With ωB97M-V//ωB97X-D3(BJ), we obtain for gaseous ClOF (name: fluorooxochlorine) a ΔE_relax (cation, neutral geometry → cation geometry) of -0.19 eV and an energy change of the anion on relaxation from the neutral geometry of -2.46 eV.
Calculations on a Cl atom (bonded to Si) of intact adsorbed SiCl2 on bare Ru(0001) (coverage 0.99 per nm²) with r2SCAN on r2SCAN+rVV10 geometries (remark: at best metastable, as a reacted form is lower) yield a ground-state q_Bader(Cl) of -0.74 e, a Q_Bader of Cl (final state, incl. core-hole charge) of -0.07 e and a ΔN_Bader of the adsorbate (core-hole state minus ground state, overestimates charge transfer) of 0.80.
With DFT-PBEsol, we obtain for Sn_C in 4H-silicon carbide (P63mc) (polytype 4H, h site of the C sublattice, defect charge +1, spin moment 1 μ_B) (remark: rough, as its electronic state depends on the k-points; sensitive to a small gap between the defect's levels) a Sn–Si stretching force constant for the nearest Si atom of 16.5 eV/Å², a radial Sn–Si force constant k_r (2nd closest neighbouring Si atom) of 14.7 eV/Å² and a Sn–Si bond-stretching force constant k (3rd–4th closest Si atoms) of 13.8 eV/Å².
Calculations on As on the Si site at the Si-terminated CoSi2(111)/Si-terminated 3C-SiC(111) coincidence interface (interfacial solute density of one atom per 1.10 nm², 9:13 surface cells in coincidence at 13.9°, SiC side strained by 1.5% and 1.5%) with RPBE (remark: the same calculation in r2SCAN missed its lab check; an idealized interface, with no sites tried inside the SiC; includes a transfer of charge that parted faces wouldn't have) yield a Rice-Wang change in work of separation per solute atom, solute on the SiC fracture surface (negative if embrittling) of -1.14 eV.
With ωB97M-V//ωB97X-D3(BJ), we obtain for gaseous GaMe3(PH3) (name: trimethyl(phosphine)gallium) (remark: the ion is at best metastable) a root-mean-square (RMS) radius of the orbital occupied by the extra electron in the geometry-optimized anion of 2.5 Å.
Calculations on Co_Ga in monoclinic IGZO (InGaZnO4) (P2/m) (ordered cations, ground-state configuration in each charge state) with hybrid DFT (HSE06) (remark: the supercell may bias an open shell's anisotropy; not checked against measurements) yield a lowest eigenvalue of the elastic dipole tensor in charge state -1, with the Fermi level at the VBM (positive for lattice expansion) of -0.2 eV, an elastic dipole tensor, middle principal component, q = -1, E_F at VBM, positive if the defect expands the lattice of 3.3 eV and a largest principal value of the elastic dipole tensor in charge state -1 with the Fermi level at the VBM (positive for lattice expansion) of 6.2 eV.
With DFT-PBEsol, we obtain for t-ZrO2 (space group P42/nmc) co-doped with 6.25% Al and 6.25% Ga on cation sites plus 3.12% compensating V_O per O site (fully relaxed, single Zr28Al2Ga2O62 SQS) (remark: the same calculation in r2SCAN+rVV10 missed its lab check; the tetragonal cell is distorted, and is tetragonal only on average) a ⟨ε^S⟩, static relative permittivity of 30.7, an ε_min^S (static, smallest principal value) of 22.0, an intermediate principal value of the clamped static dielectric tensor of 32.5 and a highest principal static relative permittivity at constant strain of 37.7.
With CCSD(T)//ωB97X-D3(BJ), we obtain for gaseous YCl2Br (name: bromodichloroyttrium) (remark: not checked against measurements) a vertical IP of 10.97 eV, an IE_ad of 10.30 eV, a vertical EA of 1.45 eV, an electron affinity (adiabatic) of 1.60 eV and a vertical electron detachment energy of the anion of 1.73 eV.
With DLPNO-CCSD(T)/CBS//B3LYP-D4 plus ωB97M-V/SMD solvation, we obtain for the aqueous reaction SiF2(SiH3)2 + H3PO4 → SiF2(SiH3)(OP(O)(OH)2) + SiH4 (undissociated molecules at 1 mol/L in pure water, no explicit solvent) (remark: checked against only a few measurements) a change in Gibbs energy on reaction at 25 °C of -115.2 kJ/mol.
With hybrid DFT (HSE06), we obtain for N on Si's site next to Zn on Si's site in diamond cubic Si (Fd-3m) (charge 0, spin 1/2, about Cs symmetry, nucleus: Si with 4 Si at 2.36 to 2.38 Å, 3.86 Å from the atom with the most spin, mean of 2 alike) an integrated spin magnetization in the atom's Voronoi volume of 0.032 electrons, a l = 0 projected spin population in the atom's PAW sphere of 0.002 electrons, a site-projected net spin of p character (PAW sphere) of 0.013 electrons and a d-projected spin magnetization within the atom's PAW sphere of 0.001 electrons.
Calculations on aniline adsorbed on amorphous SiO2 with 4.1 OH per nm² (1.45 nm² cell) with r2SCAN+rVV10 (remark: one patch of a glass that a learned potential made; the slab has a lower form) yield a supercell dipole moment change due to adsorption, positive when the positive end points to the vacuum of 0.01 e Å, a zero-point energy correction to the adsorption energy of 0.05 eV and a ΔS_ads^harm at 250 °C, 1 bar of -176 J/(mol K).
With r2SCAN with semicore states, we obtain for a Zn atom (bonded to 4 O at 1.95 to 2.13 Å) in amorphous In-Zn mixed oxide with a molar In-to-Zn ratio of 5:1 (quenched, defect-free, sample ID 1) (remark: such values missed their lab check; a learned potential made the glass) a C_Q(⁶⁷Zn) of 21.7 MHz.
Calculations on the gas-phase ion-pair formation e⁻ + GaH(NEtMe) → GaH⁻ + NEtMe⁺ (rearranged) + e⁻ with PBE0-D3(BJ)//ωB97X-D3(BJ) (remark: not checked against measurements) yield a thermochemical threshold at 0 K of 6.68 eV.
Calculations on the ionizing collision of an electron with a free AsH(CF3) molecule producing As(CF3) + H⁺ + 2e with B2GP-PLYP-D3(BJ)//ωB97X-D3(BJ) (remark: not checked against measurements) yield a thermochemical threshold at 0 K of 16.44 eV.
With DLPNO-CCSD(T)/CBS//B3LYP-D4 plus ωB97M-V/SMD solvation, we obtain for the aqueous cleavage of the Si-N bond of Si(NH2)3-N(SiH3)2 (a cluster model of silicon nitride) by water (3 further explicit waters, in pure water, associative path) (remark: this method missed its lab check) a free energy of the pre-reaction complex with respect to the isolated reactants at 25 °C of 16.4 kJ/mol, a relative Gibbs energy of TS1 (Si-O formation, 25 °C, separated reactants taken as zero) of 92.5 kJ/mol, a free-energy difference at 25 °C (first intermediate, an adduct, minus separated reactants) of 4.3 kJ/mol, a Gibbs free energy change from the separated reactants to the second intermediate, an adduct, at 25 °C of 66.1 kJ/mol, a Gibbs free energy change from the isolated reactants to transition state 3 (silicon–nitrogen bond scission) at 25 °C of 77.7 kJ/mol and a Gibbs free energy of the product complex relative to the separated reactants at 25 °C of -40.9 kJ/mol.
Calculations on the gas-phase dissociative ionization e⁻ + Al(acac) → Al + acac⁺ (rearranged) + 2 e⁻ (acac: acetylacetonato) with ωB97M-V//ωB97X-D3(BJ) (remark: not checked against measurements) yield a thermochemical threshold at 0 K of 13.50 eV.
With B2GP-PLYP-D3(BJ)//ωB97X-D3(BJ), we obtain for gas-phase Al(OAc)3 fragmentation yielding Al(OAc)2 and OAc (remark: not checked against measurements) a BDE at 0 K of 5.97 eV.
With CCSD(T)//ωB97X-D3(BJ), we obtain for the gas-phase ion-pair formation e⁻ + ZnMeCl → ZnMe⁺ + Cl⁻ + e⁻ (remark: not checked against measurements) a thermochemical threshold at 0 K of 8.46 eV.
With TASK on r2SCAN+rVV10 geometries, we obtain for a shorted capacitor of wurtzite Al0.67Sc0.33N (0001) between Hf-ended HfN(111) electrodes (8 cation planes thick, ordered alloy with zigzag chains of the rarer cation, rock-salt HfN strained to fit the film, abrupt single-domain model) (remark: not checked against measurements; a band edge is near the Fermi level in r2SCAN+rVV10, so carriers may spill into the film) a through-thickness electric field in the film (positive along P, negative against it) of -2.7 MV/cm.
Calculations on the product complex of the gas-phase ligand exchange Ir(MeCp)(cod) + Al(CH3)3 → Ir(CH3)(cod) + Al(MeCp)(CH3)2 (singlet; cod: 1,5-cyclooctadiene) with ωB97X-D3(BJ) yield a r(Al–C) for the bond made in the reaction of 2.18 Å and a MBO(Al–C) for the bond formed during the reaction of 0.62.
With transition-state theory on RPBE with r2SCAN+rVV10's prefactor, we obtain for a single cobalt adatom on the (100) surface of copper with quarter-monolayer iodine coverage (remark: not checked against measurements; the added element's arrangement is assumed) a single-path hopping rate in the most favorable direction at 25 °C of 2400 s⁻¹, a single-path hopping rate in the most favorable direction at 100 °C of 170000 s⁻¹, a single-path hopping rate in the most favorable direction at 250 °C of 2.1e+07 s⁻¹ and a single-path hopping rate in the most favorable direction at 400 °C of 3.1e+08 s⁻¹.
With r2SCAN+rVV10//rev-vdW-DF2, we obtain for Al(acac) adsorbed on Al/Rh-terminated RhAl(110) (acac: acetylacetonate) (remark: the same calculation in rev-vdW-DF2 missed its lab check) an energy of formation from Al(s), CH4(g), H2O(g) and H2(g) of 2.41 eV.
With r2SCAN+rVV10//rev-vdW-DF2, we obtain for the decomposition of chemisorbed or physisorbed IrF4 to surface-bound IrF3 and F on Al/Ir-terminated IrAl(110) (remark: this method puts whole depositions too far uphill) an energy of reaction with all species adsorbed separately of -0.14 eV.
With DFT-PBEsol, we obtain for Mg_Al in tetragonal Al3Ru2 (I4/mmm) (aluminum site, Wyckoff 2a) (remark: not checked against measurements) a relative formation energy of Mg (most stable site = 0) under extreme Ru-rich conditions, at which a native defect forms at no energy cost of 0.06 eV, a relative formation energy of Mg (most stable site = 0) under extreme Al-rich conditions, at which a native defect forms at no energy cost of 0.95 eV and a relative formation energy of Mg (most stable site = 0) at chemical potentials midway between the two limits of 0.06 eV.